Computed values

ωB97M-V/SMD//B3LYP-D4 with no outer waters run on [Pb(H2PO4)2(H2O)3] in water, roughly square pyramidal, singlet, ligand bound by 2 phosphoryl O, protonated at phosphoryl O ×4; ligand, in any protonation state: phosphate finished: minimum Wiberg bond order for Pb–O(P) bonds to the ligand = 0.29, largest Pb–O(phosphoryl) Wiberg bond index of the ligand = 0.31, smallest Pb–O(water) Wiberg bond index (WBI) = 0.18, max. WBI(Pb–OH2) = 0.21